* sodium silver antimonide Na<sub>2</sub>AgSb in Cmcm: r2SCAN+rVV10 ρ 4.48 g/cc, ΔE vs. competing phases -31 meV atom⁻¹, cohesive energy E<sub>c</sub> 2.48 eV per atom
* Ti6TaZn3Ga18 in R-3: r2SCAN ρ 7.50 g/cc, ΔE vs. competing phases 56 meV atom⁻¹, cohesive energy E<sub>c</sub> 3.59 eV per atom, DOS at E<sub>F</sub> 0.42 per eV per atom
* Rh<sub>4</sub>GeAs<sub>3</sub> in Pm: r2SCAN ρ 9.54 g/cc, ΔE vs. competing phases 7 meV atom⁻¹, cohesive energy E<sub>c</sub> 4.84 eV per atom, DOS at E<sub>F</sub> 0.40 per eV per atom
* sodium magnesium aluminum germanide Na<sub>2</sub>MgAlGe<sub>2</sub> in P-4m2: r2SCAN ρ 3.02 g/cc, ΔE vs. competing phases 17 meV atom⁻¹, cohesive energy E<sub>c</sub> 2.78 eV per atom, DOS at E<sub>F</sub> 0.23 per eV per atom
* CuAu-I-type MnPd: r2SCAN ρ 9.12 g/cc, ΔE vs. competing phases -82 meV atom⁻¹, cohesive energy E<sub>c</sub> 4.21 eV per atom, DOS at E<sub>F</sub> 0.11 per eV per atom
* potassium calcium lead chloride KCa<sub>3</sub>Pb<sub>3</sub>Cl<sub>13</sub> in R3: r2SCAN ρ 3.65 g/cc, ΔE vs. competing phases 32 meV atom⁻¹, cohesive energy E<sub>c</sub> 3.68 eV per atom
* GdHO in F-43m: r2SCAN ρ 7.49 g/cc, ΔE vs. competing phases -42 meV atom⁻¹, cohesive energy E<sub>c</sub> 5.47 eV per atom
* lithium rhenium nitride LiReN<sub>2</sub> in P6<sub>3</sub>/mmc: r2SCAN ρ 10.04 g/cc, ΔE vs. competing phases -237 meV atom⁻¹, cohesive energy E<sub>c</sub> 5.34 eV per atom
* SiC (silicon carbide) in P-3m1: r2SCAN ρ 3.12 g/cc, ΔE vs. competing phases 202 meV atom⁻¹, cohesive energy E<sub>c</sub> 6.24 eV per atom; vs expt.: SiC (carborundum): density = 3.17 g/cm³; SiC (phase not stated): cohesive energy = 6.15 eV per atom
* holmium erbium tantalum boride HoErTaB<sub>6</sub> in P6mm: r2SCAN+rVV10 ρ 10.06 g/cc, ΔE vs. competing phases 6 meV atom⁻¹, DOS at E<sub>F</sub> 0.18 per eV per atom
* EuHg<sub>7</sub>Zn<sub>8</sub>Se<sub>8</sub>S<sub>8</sub> in R3m: r2SCAN+rVV10 ρ 6.32 g/cc, ΔE vs. competing phases 113 meV atom⁻¹, cohesive energy E<sub>c</sub> 2.73 eV per atom
* Lu4Zr3O10SCl2 in Pm: r2SCAN+rVV10 ρ 7.24 g/cc, ΔE vs. competing phases 24 meV atom⁻¹, cohesive energy E<sub>c</sub> 7.13 eV per atom
* Ba<sub>8</sub>B<sub>12</sub>S<sub>7</sub> in P4/mmm: r2SCAN+rVV10 ρ 4.33 g/cc, ΔE vs. competing phases 26 meV atom⁻¹, cohesive energy E<sub>c</sub> 5.65 eV per atom
* Ag<sub>4</sub>HgCdGe<sub>2</sub>S<sub>8</sub> in P-4: r2SCAN ρ 5.14 g/cc, ΔE vs. competing phases 5 meV atom⁻¹, cohesive energy E<sub>c</sub> 3.14 eV per atom
* CsRh<sub>4</sub>Pd<sub>4</sub>Zn<sub>2</sub>As<sub>4</sub> in P4/mmm: optB86b-vdW ρ 8.57 g/cc, ΔE vs. competing phases 48 meV atom⁻¹, DOS at E<sub>F</sub> 0.42 per eV per atom
* nickel antimonide Ni<sub>3</sub>Sb in Cmcm: r2SCAN ρ 9.59 g/cc, ΔE vs. competing phases 48 meV atom⁻¹, cohesive energy E<sub>c</sub> 4.21 eV per atom, DOS at E<sub>F</sub> 0.60 per eV per atom
* cesium copper aluminum selenide CsCuAl<sub>2</sub>Se<sub>4</sub> in Ima2: r2SCAN ρ 3.71 g/cc, cohesive energy E<sub>c</sub> 3.78 eV per atom
* sodium molybdenum oxide NaMo<sub>2</sub>O<sub>5</sub> in P-1: r2SCAN ρ 5.14 g/cc, ΔE vs. competing phases 136 meV atom⁻¹, cohesive energy E<sub>c</sub> 5.35 eV per atom, DOS at E<sub>F</sub> 0.19 per eV per atom
* Ti-Ni-Al compound TiNiAl<sub>2</sub> in Cmcm: r2SCAN+rVV10 ρ 4.68 g/cc, ΔE vs. competing phases 48 meV atom⁻¹, cohesive energy E<sub>c</sub> 4.87 eV per atom, DOS at E<sub>F</sub> 0.38 per eV per atom
* Be<sub>11</sub>Al<sub>2</sub>Si<sub>11</sub>P<sub>24</sub> in P1: LAK ρ 2.42 g/cc, ΔE vs. competing phases 26 meV atom⁻¹
* LaPtGa6 in P4/mmm: r2SCAN ρ 8.21 g/cc, ΔE vs. competing phases -17 meV atom⁻¹, cohesive energy E<sub>c</sub> 3.98 eV per atom, DOS at E<sub>F</sub> 0.30 per eV per atom
* BaZr2IrTe6 in C2/m: r2SCAN ρ 6.15 g/cc, ΔE vs. competing phases 147 meV atom⁻¹, cohesive energy E<sub>c</sub> 4.40 eV per atom
* Sr-Zn compound SrZn<sub>12</sub> in P6/mmm: r2SCAN ρ 7.03 g/cc, ΔE vs. competing phases 87 meV atom⁻¹, cohesive energy E<sub>c</sub> 1.63 eV per atom, DOS at E<sub>F</sub> 0.27 per eV per atom
* tantalum niobium carbide TaNbC in P-3m1: r2SCAN ρ 11.33 g/cc, ΔE vs. competing phases 5 meV atom⁻¹, cohesive energy E<sub>c</sub> 7.97 eV per atom, DOS at E<sub>F</sub> 0.23 per eV per atom
* Mo-Os compound Mo<sub>6</sub>Os in C2/m: r2SCAN ρ 11.77 g/cc, ΔE vs. competing phases 72 meV atom⁻¹, cohesive energy E<sub>c</sub> 5.92 eV per atom, DOS at E<sub>F</sub> 0.61 per eV per atom
* tantalum vanadium tungsten sulfide Ta<sub>7</sub>V<sub>12</sub>WS<sub>38</sub> in P3: r2SCAN ρ 4.82 g/cc, ΔE vs. competing phases 44 meV atom⁻¹, cohesive energy E<sub>c</sub> 5.11 eV per atom, DOS at E<sub>F</sub> 0.21 per eV per atom
* BaLaZr<sub>2</sub>SbO<sub>5</sub> in P4/nmm: r2SCAN ρ 6.04 g/cc, cohesive energy E<sub>c</sub> 6.50 eV per atom
* Cu2MgSiSe4 in Pmn21: r2SCAN+rVV10 ρ 4.74 g/cc, ΔE vs. competing phases 21 meV atom⁻¹, cohesive energy E<sub>c</sub> 3.83 eV per atom; vs expt.: density = 4.676 g/cm³ (orthorhombic, single crystal, calculated from X-ray cell)
* SbAs3O6 in P212121: PBEsol ρ 4.63 g/cc, ΔE vs. competing phases 32 meV atom⁻¹
* Au-Ga-Al compound Au<sub>3</sub>GaAl<sub>8</sub> in Pm-3m: r2SCAN ρ 6.72 g/cc, ΔE vs. competing phases 0 meV atom⁻¹, cohesive energy E<sub>c</sub> 3.85 eV per atom, DOS at E<sub>F</sub> 0.24 per eV per atom
* Y-Cu-Au compound YCu<sub>4</sub>Au in F-43m: r2SCAN ρ 10.16 g/cc, ΔE vs. competing phases -11 meV atom⁻¹, cohesive energy E<sub>c</sub> 4.19 eV per atom, DOS at E<sub>F</sub> 0.56 per eV per atom
* tetragonal yttrium oxyfluoride: r2SCAN ρ 5.14 g/cc, ΔE vs. competing phases 17 meV atom⁻¹, cohesive energy E<sub>c</sub> 6.81 eV per atom; vs expt.: YOF (phase not stated): density = 5.18 g/cm³